DFT results

Formula & Symmetry & Case & Theory & Remark & Result \\
\hline
Ag2 Au5 In3 & C2/c, No. 15 & (001) surface plane, 7.7 Å film & HISS & - & density of states within about 0.2 eV of the Fermi level 0.305 states/eV per atom \\
Al5 Co2 Ni2 Pt1 & P4mm, No. 99 & neutral aluminum-site vacancy (next to 8 Co), 40-atom cell, from the pure elements & mBEEF & doubtful: it includes the strain energy of another functional's geometry & formation energy 3.5 eV \\
Mo4 Ta5 W1 & P4/mmm, No. 123 & (110) surface plane, 9.0 Å film & HSE & doubtful: it includes the strain energy of another functional's geometry & surface energy 3.0 J/m2 \\
Ag2 S3 Se1 & Cc, No. 9 & - & TPSS & - & electron effective mass 0.43 m_e \\
Ca1 Ir1 Pt1 Si2 & Cmme, No. 67 & substitutional ruthenium on the iridium site, 1 in 6 & r²SCAN & - & substitution energy 0.5 eV \\
Co1 Ti4 Zr1 & P4/mmm, No. 123 & - & LDA & - & density of states within about 0.2 eV of the Fermi level 1.066 states/eV per atom; largest spin moment on one atom 0.000 μB \\
Bi1 Sb1 Sc8 Te6 & Immm, No. 71 & - & SevenNet-l3i5 (machine-learned potential) & - & formation energy -1.1 eV/atom \\
B1 Mg1 Pd1 Rh2 & P4/mmm, No. 123 & neutral palladium-on-rhodium antisite defect, 30-atom cell, from the pure elements & PET-OMat-S (machine-learned potential) & - & formation energy -0.4 eV \\
Ag1 Ba2 In2 & C2/m, No. 12 & (010) surface plane, 10.4 Å film & r²SCAN & - & density of states within about 0.2 eV of the Fermi level 0.681 states/eV per atom \\
Ge4 La2 Ni3 Pt1 & C222, No. 21 & substitutional aluminum on the germanium site (site 1 of 3), 1 in 12 & r2SCAN+SOC & - & density of states within about 0.4 eV of the Fermi level 0.582 states/eV per atom \\
Au5 Ir1 & P$\bar{1}$, No. 2 & - & HSE & doubtful & volume 17 Å³/atom \\
PtAg5 & P4/mmm & (110) surface, 6.0 Å film & HSE & doubtful & density of states within about 0.2 eV of the Fermi level 0.349 states/eV per atom \\